1. SiMe3(NHSiMe3) adsorbed on Si(100)-(2×1), with one NH2 and one H on each dimer, and every NH2 on the same side of the row, coverage 0.85 per nm², intact: HSE06-D3//r2SCAN+rVV10 (remark: not checked against measurements) adsorption energy (negative if bound) -0.77 eV
2. NH3 on Ru(0001) with 9.8 preadsorbed NH per nm², 1.02 nm² cell: optB88-vdW//rev-vdW-DF2 (remark: the same calculation in rev-vdW-DF2 missed its lab check on clean surfaces; the layer rearranges into a higher form than its reference, and a lower one may exist) adsorption energy E_ads (negative = bound) -0.52 eV, shift in adsorption energy vs. the clean surface (positive if weaker) 0.65 eV
3. aniline adsorbed on α-cristobalite SiO2(101) with 2.4 OSiMe3 and 2.4 OH per nm², coverage 0.61 per nm², intact: RPA+rSE@PBEsol//r2SCAN+rVV10 (remark: not checked against measurements; distant slab atoms move, so it may depend on the cell's size; one of several forms of this termination) adsorption energy (negative if bound) -0.82 eV
4. SiH3(NiPr2) adsorbed on the hydroxylated (-111) surface of monoclinic HfO2 carrying 2.3 terminal OH, 2.3 bridging OH and 2.3 H2O per nm², coverage 0.76 per nm², intact: r2SCAN+rVV10 (remark: not checked against measurements) adsorption energy (negative if bound) -0.80 eV
5. CF3COOH adsorbed on fluorinated α-Al2O3(0001), with 15.3 bridging F per nm², coverage 0.73 per nm², intact: HSE06-D3//r2SCAN+rVV10 (remark: not checked against measurements) adsorption energy (negative if bound) -0.31 eV
6. CF3COOH at the β-Si3N4(0001) surface with F and NH densities of 6.0 and 6.0 per nm², coverage 0.67 per nm², intact: HSE06-D3//r2SCAN+rVV10 (remark: not checked against measurements) adsorption energy (negative if bound) -0.56 eV
7. Si2H6 on the TiN(111) surface passivated by 1 ML of oxygen in the next nitrogen lattice sites, a third of it O-H groups and the rest bare O, coverage 1.08 per nm², intact: rev-vdW-DF2 (remark: not checked against measurements; an idealized termination) adsorption energy (negative if bound) -0.39 eV
8. atomic sulfur on the bare germanium (100) surface with p(2×2) tilted dimers, coverage 0.78 per nm²: ωB97M-V//r2SCAN+rVV10 (remark: the same calculation in r2SCAN+rVV10 missed its lab check) adsorption energy (negative if bound) -3.91 eV
9. MoO2Br adsorbed on the Mo (321) facet: r2SCAN+rVV10//rev-vdW-DF2 (remark: the same calculation in rev-vdW-DF2 missed its lab check; some starts fell apart, so it may be short-lived) adsorption energy E_ads (negative = bound) -7.29 eV, formation energy relative to Mo(s), HBr(g), H2O(g) and H2(g) -5.42 eV
10. enol tautomer of acetylacetone adsorbed on bare Co(0001), coverage 1.19 per nm², intact: vdW-DF2 (remark: the same calculation in r2SCAN+rVV10 missed its lab check) adsorption energy (negative if bound) -0.11 eV
11. aniline adsorbed on Si0.5Ge0.5(100)-(2×1), with one H on each dimer atom, coverage 0.82 per nm², intact: r2SCAN+rVV10 (remark: not checked against measurements; one random arrangement of the alloy) adsorption energy (negative if bound) -0.40 eV
12. NH2 adsorbed on the clean Ir(111) surface, coverage 0.98 per nm², intact: RPA@PBEsol//r2SCAN+rVV10 adsorption energy (negative if bound) -2.73 eV
13. BuSH adsorbed on bare RuO2(110), coverage 0.85 per nm², intact: vdW-DF2 (remark: the same calculation in r2SCAN+rVV10 missed its lab check; at best metastable, as a reacted form is lower in r2SCAN+rVV10) adsorption energy (negative if bound) -1.75 eV
14. AlMe2Cl adsorbed on hydroxylated monoclinic ZrO2(-111), with 2.3 terminal OH, 2.3 bridging OH and 2.3 H2O per nm², coverage 0.75 per nm², intact: ωB97M-V//r2SCAN+rVV10 (remark: not checked against measurements; counts from the monomer, though the vapour can be largely dimers; a bond of the surface opens) adsorption energy (negative if bound) -2.29 eV
15. AlMeCl2 adsorbed on a free monolayer of MoS2, coverage 0.72 per nm², intact: rev-vdW-DF2//r2SCAN+rVV10 (remark: not checked against measurements; counts from the monomer, though the vapour can be largely dimers) adsorption energy (negative if bound) -0.61 eV
16. HCHO on a ScSi(010) surface terminated by both Sc and Si atoms (indexed with c < a < b): RPBE//rev-vdW-DF2 (remark: the same calculation in rev-vdW-DF2 missed its lab check) adsorption energy E_ads (negative = bound) -1.61 eV, formation energy referenced to gas-phase CH4, H2O and H2 0.76 eV